1. MoPt7 in P-6m2: HSE06 elastic constant C33 384.3 GPa, elastic constant C44 44.04 GPa, Poisson's ratio (Hill average) 0.389, longitudinal speed of sound in a polycrystal 4.325 km/s, transverse speed of sound in a polycrystal 1.846 km/s, elastic Debye temperature 251.1 K
2. TaPd6Sb in P4/mmm: r2SCAN elastic constant C33 235.7 GPa, elastic constant C44 52.33 GPa, Poisson's ratio (Hill average) 0.351, longitudinal speed of sound in a polycrystal 4.578 km/s, transverse speed of sound in a polycrystal 2.195 km/s, elastic Debye temperature 292.8 K
3. BaAuZn2Ge in I4mm: r2SCAN elastic constant C33 89.47 GPa, elastic constant C44 39.33 GPa, Poisson's ratio (Hill average) 0.296, longitudinal speed of sound in a polycrystal 3.621 km/s, transverse speed of sound in a polycrystal 1.948 km/s, elastic Debye temperature 231.2 K
4. Ag3HfRh8 in P3m1: PBEsol elastic constant C33 327.0 GPa, elastic constant C44 36.34 GPa, Poisson's ratio (Hill average) 0.370, longitudinal speed of sound in a polycrystal 4.942 km/s, transverse speed of sound in a polycrystal 2.244 km/s, elastic Debye temperature 303.0 K
5. LiPd2Zr in P63/mmc: PBEsol elastic constant C33 242.3 GPa, elastic constant C44 44.03 GPa, Poisson's ratio (Hill average) 0.340, longitudinal speed of sound in a polycrystal 4.809 km/s, transverse speed of sound in a polycrystal 2.365 km/s, elastic Debye temperature 312.3 K
6. MgCdZn4Te6 in P3m1: r2SCAN elastic constant C33 91.67 GPa, elastic constant C44 15.94 GPa, Poisson's ratio (Hill average) 0.308, longitudinal speed of sound in a polycrystal 3.667 km/s, transverse speed of sound in a polycrystal 1.933 km/s, elastic Debye temperature 206.4 K
7. RbTlZn2P2 in P-3m1: LDA elastic constant C33 60.47 GPa, elastic constant C44 21.01 GPa, Poisson's ratio (Hill average) 0.253, longitudinal speed of sound in a polycrystal 3.912 km/s, transverse speed of sound in a polycrystal 2.251 km/s, elastic Debye temperature 261.7 K
8. Al2C2NbZr3 in P3m1: HSE06 elastic constant C33 255.3 GPa, elastic constant C44 114.0 GPa, Poisson's ratio (Hill average) 0.204, longitudinal speed of sound in a polycrystal 7.221 km/s, transverse speed of sound in a polycrystal 4.405 km/s, elastic Debye temperature 570.1 K
9. AsCs2PSr2 in P4mm: HSE06 elastic constant C33 32.55 GPa, elastic constant C44 4.30 GPa, Poisson's ratio (Hill average) 0.304, longitudinal speed of sound in a polycrystal 2.884 km/s, transverse speed of sound in a polycrystal 1.530 km/s, elastic Debye temperature 148.4 K
10. Sr2RhCdN in P4/mmm: r2SCAN elastic constant C33 260.1 GPa, elastic constant C44 31.81 GPa, Poisson's ratio (Hill average) 0.274, longitudinal speed of sound in a polycrystal 4.388 km/s, transverse speed of sound in a polycrystal 2.447 km/s, elastic Debye temperature 285.8 K
11. Cd3Mg3S4Se2 in P3m1: r2SCAN elastic constant C33 89.59 GPa, elastic constant C44 15.58 GPa, Poisson's ratio (Hill average) 0.359, longitudinal speed of sound in a polycrystal 4.586 km/s, transverse speed of sound in a polycrystal 2.152 km/s, elastic Debye temperature 246.1 K
12. C4GeNb2Ti in P3m1: r2SCAN elastic constant C33 214.6 GPa, elastic constant C44 64.25 GPa, Poisson's ratio (Hill average) 0.352, longitudinal speed of sound in a polycrystal 6.947 km/s, transverse speed of sound in a polycrystal 3.324 km/s, elastic Debye temperature 468.8 K
13. BrNTi in R-3m: r2SCAN+D3(BJ) elastic constant C33 54.20 GPa, elastic constant C44 9.62 GPa, Poisson's ratio (Hill average) 0.302
14. Al5As7GaIn in R3m, at the lattice parameters of InGaAl5P7: r2SCAN elastic constant C33 191.5 GPa, elastic constant C44 35.60 GPa, Poisson's ratio (Hill average) 0.333, longitudinal speed of sound in a polycrystal 5.959 km/s, transverse speed of sound in a polycrystal 2.984 km/s, elastic Debye temperature 360.0 K
15. Pd5Sn2 in P4/mmm: HSE06 elastic constant C33 193.8 GPa, elastic constant C44 79.39 GPa, Poisson's ratio (Hill average) 0.336, longitudinal speed of sound in a polycrystal 4.561 km/s, transverse speed of sound in a polycrystal 2.269 km/s, elastic Debye temperature 293.6 K
16. Fr2AsOF5 in I4mm: LDA elastic constant C33 31.10 GPa, elastic constant C44 7.03 GPa, Poisson's ratio (Hill average) 0.372, longitudinal speed of sound in a polycrystal 2.336 km/s, transverse speed of sound in a polycrystal 1.055 km/s, elastic Debye temperature 131.2 K